Calculated properties

crystal  space group  system  functional  remark  result
hydroxylated monoclinic HfO2(-111), with 2.3 terminal OH and 2.3 bridging OH per nm²  -  band of the Hf-O stretch of OH bonded to Hf and Zn (one mode per cell) at the reacting site after the step O-H* + ZnEt2 → O-ZnEt* + C2H6, 1.3 nm² cell  rev-vdW-DF2  not checked against measurements; the product may have lower forms  integrated IR absorption intensity per cell, polarised along the surface normal 19 km/mol
reaction Mo(PhEt)2* + O* → Mo(PhEt)* + cyclo[C(CH2CH3)(O)CHCHCHCHCH]* on Mo(321) precovered with 7.8 O per nm²  -  1.67 nm² cell, PhEt: ethylbenzene  RPBE//rev-vdW-DF2  a pose with a barely broken bond is lower; an adsorbate's ring lies on the surface, and has nearly left its metal; an adsorbed state may be short-lived; the layer rearranges into a higher form than its reference, and a lower one may exist; the barrier may be far too high, as the path may not begin at the reactant's lowest pose; the path may rise further; the barrier may be too low, as DFT didn't follow the whole path; a lower path may have been missed; only an estimate, as no saddle converged  activation energy relative to the separately adsorbed reactants 4.14 eV
amorphous Ga-Zn-O with Ga:Zn = 1:2  -  Zn atom (bonded to 4 O; 3.36 Å from the defect) at an O vacancy (charge +2; the missing O was bonded to 2 Ga and 2 Zn; nearest metals Zn at 2.1 Å, Ga at 2.2 Å, Ga at 2.5 Å, Zn at 2.6 Å and Zn at 3.1 Å)  HSE06 on r2SCAN geometries  such values missed their lab check; a learned potential made the glass; includes a lasting rearrangement of the glass  ⁶⁷Zn NQCC (C_Q) 33.6 MHz
a-SiBCN (8 at.% H, Si28B24N54C8H10 supercell)  -  reaction B-N + CH3OH → B-OCH3 + H-N of one molecule with one B-N bond, at one 1.51 Å bond picked as typical, with the attacked B bonded to 2 N and 1 C, and the leaving N to 1 B and 2 Si at angles of 124° and 140° to the bond, in the product  r2SCAN+rVV10  the glass is a bond-switching model; the attacked bond doesn't fully break  net charge on the attacked B by Bader partitioning 2.23 e; net Bader charge on the departing N -1.87 e; partial charge (Bader) on the molecule's O -1.34 e; Bader charge on the transferred H atom 0.40 e
α-quartz SiO2  P3221  B on Si's site next to interstitial Cu, net spin 1 μB at charge +1 and 0 μB at charge 0  HISS  such values missed their lab check  full width at half maximum of the emission band at 0 K for electron capture at charge +1 0.57 eV; photoluminescence linewidth at 0 K for recombination of a valence-band hole with the defect in charge state 0 0.55 eV
amorphous Ga-Zn-O with Ga:Zn = 1:1  -  Ga atom (with a share of the trapped electrons; neighbours O at 1.92, 1.92 and 2.07 Å; nearest metal Zn at 2.36 Å; 3.43 Å from the defect) at interstitial H (charge -1; as a hydroxyl; nearest metals Ga at 2.4 Å, Zn at 2.5 Å, Zn at 2.5 Å, Ga at 2.8 Å and Ga at 3.0 Å)  r2SCAN  a learned potential made the glass; metals trap two of the electrons  increase in s-electron count within the atomic sphere relative to the same atom without the defect 0.19
β-Ga2O3  C2/m  Fe on Ga's site next to Sn on Ga's site, charge +1, spin 5/2, on the Ga site with 6 O at a mean 2.00 Å and the Ga site with 6 O at a mean 2.00 Å, about C1 symmetry, nucleus: O with 2 Ga at 1.84 to 1.94 Å and 1 Fe at 1.96 Å, 1.96 Å from the atom with the most spin  r2SCAN on HSE06 geometries  -  nuclear quadrupole coupling constant of ¹⁷O 4.24 MHz; integrated spin magnetization in the atom's Voronoi volume 0.156 electrons
zinc blende SiC  -  nearest-neighbor O_C–C_Si pair, 3C polytype, charge +1, spin 1/2, about C3v symmetry, nucleus: Si with 4 C at 1.87 to 1.94 Å, 3.05 Å from the atom with the most spin, mean of 6 alike  HSE06  the isotropic part lacks core polarization  ²⁹Si isotropic hyperfine coupling constant -14.2 MHz; ²⁹Si dipolar hyperfine coupling T (A∥ = a_iso + 2T) -2.08 MHz
Ir(111) with no preadsorbed species  -  band of the rock of CH2 bonded to C and Ir (mixed with the rock of CH3 bonded to C; 2 modes per cell) at the reacting site after the step ZnEt* → Zn* + Et* (earlier: ZnEt2 dissociates at its bond to Et), in-plane cell area of 1.0 nm²  PBEsol  such values missed their lab check in r2SCAN+rVV10; the product may have lower forms  intensity-weighted harmonic frequency ΣI_iω_i/ΣI_i 623 cm-1
HfZrO4  Cmmm  interstitial Pt, with the pure elements as reservoirs  HSE06  a lower state may be missing; a hybrid suits this metal reservoir poorly; not checked against measurements  formation energy E_f of the defect with charge -4 for a Fermi level at the top of the valence band 22.91 eV
amorphous In-Zn-O with In:Zn = 1:2  -  Zn atom (bonded to 4 O; 3.69 Å from the defect) at an O vacancy holding two H (charge +2; as one H on metal and a hydroxyl; the missing O was bonded to 2 In and 2 Zn; nearest metals Zn at 1.9 Å, In at 2.4 Å, Zn at 2.7 Å, In at 2.7 Å and Zn at 3.1 Å)  LAK on r2SCAN geometries  such values missed their lab check; a learned potential made the glass; the sign means little, as η is near 1  ⁶⁷Zn NQCC (C_Q) 14.9 MHz
gaseous YCp2Br  -  name: bromobis(cyclopentadienyl)yttrium  binary-encounter-Bethe (BEB) theory on Hartree-Fock orbitals with an ωB97M-V threshold  not checked against measurements  maximum total ionisation cross section by electron impact 29.1 Å²; electron energy E_max at peak ionization cross section 70 eV